Simulation summary

According to BEEF-vdW, sulfur substituting for selenium (S(Se)) (site 2 of 4) in VMo3Se8 in Pmm2 (3.12% S substitution) has an average DOS within approximately ±0.4 eV of the Fermi level of 0.361 states/eV per atom.
According to HISS, Sn substituting for Hf in Y2HfN3 in P-3m1 (1 in 4) has an average DOS within approximately ±0.4 eV of the Fermi level of 0.189 states/eV per atom.
According to EV93, neutral antisite germanium on the aluminum sublattice (Ge(Al)) (site 3 of 3) in Al5Ge in Cmmm (periodic cell with 36 atoms) has an average DOS within approximately ±0.4 eV of the Fermi level of 0.402 states/eV per atom.
According to rSCAN, a neutral interstitial nitrogen atom (N(i)) in AlB2-type vanadium diboride (periodic cell with 24 atoms) has an average DOS within approximately ±0.4 eV of the Fermi level of 0.378 states/eV per atom.
According to PBEsol, Mg substituting for Zn (site 1 of 2) in SrZn3 in Pmmn (16.7% Mg) has an average DOS within approximately ±0.4 eV of the Fermi level of 0.531 states/eV per atom.
At the rVV10 level, A15 niobium-tin shows an average DOS within approximately ±0.4 eV of the Fermi level of 1.183 states/eV per atom.
At the r2SCAN+rVV10 level, nickel substituting for copper (Ni(Cu)) in Al4CuCo3 in P2/m (1 out of 4) shows an average DOS within approximately ±0.4 eV of the Fermi level of 0.483 states/eV per atom.
At the PBEsol level, neutral antisite titanium on the gallium sublattice (Ti(Ga)) in GaTi4SiC2 in P-6m2 (periodic cell with 32 atoms) shows an average DOS within approximately ±0.4 eV of the Fermi level of 0.487 states/eV per atom.